DFT results

r2SCAN run on Ni₅Cu₃ (No. 65) finished: magnetic moment = 0.34 μB per atom
r2SCAN run on Ho₄N₂S₃ (No. 12) (remark: 4f levels left out) finished: energy above hull = 0.0 meV/atom, density = 6.97 g/cm³
r2SCAN run on Y₃CmV₄O₁₆ (No. 21) finished: electrons per atom (filled shells, V 3d) = 2.9, band centre from the valence band top (filled shells, V 3d) = -3.79 eV, electrons per atom (filled shells, O 2p) = 4.8, band centre from the valence band top (filled shells, O 2p) = -2.73 eV
r2SCAN run on Ca₂IrSi (No. 38) finished: plasma frequency = 3.75 eV, rms Fermi velocity = 5.43 ×10⁵ m/s, resistivity times mean free path = 20.6 ×10⁻¹⁶ Ω m², lowest plasma frequency = 1.76 eV, highest plasma frequency = 5.82 eV, resistivity times mean free path along best axis = 9.17 ×10⁻¹⁶ Ω m²
r2SCAN+rVV10 run on C13H9Fe2NO6S (P-1) finished: volume = 11.4 Å³ per atom
r2SCAN run on KTlSiF6 (P312) finished: theoretical band gap = 5.86 eV
r2SCAN+U run on FrLiWO₄ (No. 82) finished: distance to the next valence band = 0.00 eV
r2SCAN run on Ti₅Ge₂Si₂ (No. 64) finished: states at the Fermi level per eV per atom of its element (Ti 3d) = 1.03, states at the Fermi level per eV per atom of its element (Ge 4s) = 0.010, states at the Fermi level per eV per atom of its element (Ge 4p) = 0.17, states at the Fermi level per eV per atom of its element (Si 3p) = 0.078
r2SCAN run on Gd₃NiPdAgIn₃ (No. 174), gadolinium-155 Mössbauer spectra finished: isomer shift against a source in SmPd3 (Gd) = 0.36 mm/s, quadrupole coupling (Gd) = 1.12 mm/s, field gradient Vzz (Gd) = 2.54 ×10²¹ V/m², field gradient's asymmetry (Gd) = 0.11
r2SCAN run on CrMnIrGa (No. 216) finished: site moments (Cr) = -2.86 μB, site moments (Mn) = 3.70 μB, site moments (Ir) = 0.26 μB, site moments (Ga) = 0.03 μB
r2SCAN run on BaIn₆Sn₂ (No. 123) finished: plasma frequency = 4.82 eV, rms Fermi velocity = 7.45 ×10⁵ m/s, resistivity times mean free path = 16.9 ×10⁻¹⁶ Ω m², lowest plasma frequency = 4.50 eV, highest plasma frequency = 4.98 eV, resistivity times mean free path along best axis = 15.9 ×10⁻¹⁶ Ω m²
HSE06 run on Rb2Ag2VTe4 (C222) finished: theoretical least direct gap = 0.86 eV
r2SCAN run on PbP₂O₆ (No. 14) finished: electrons per atom (filled shells, O 2p) = 5.0, band centre from the valence band top (filled shells, O 2p) = -3.13 eV
r2SCAN run on Ba3Cu2Ag4 (C2/m) finished: width of hyperbolic range = 0.00 eV, mean interband ε2 from 800 to 2500 nm = 22
r2SCAN run on Rh₈Pt₂Al (No. 12) finished: unscreened plasma energy of free electrons = 3.91 eV, least unscreened plasma energy over polarisations = 3.44 eV, plasmonic quality −ε1/ε2 at 633 nm = 1.0, sunlight absorbed by an opaque piece = 20 %, daylight through a 10 nm film = 13 %, width of hyperbolic range = 0.00 eV
r2SCAN run on GdNiAl (No. 189) finished: reflectance (450 nm) = 52 %, reflectance (550 nm) = 54 %, reflectance (633 nm) = 56 %, reflectance (650 nm) = 55 %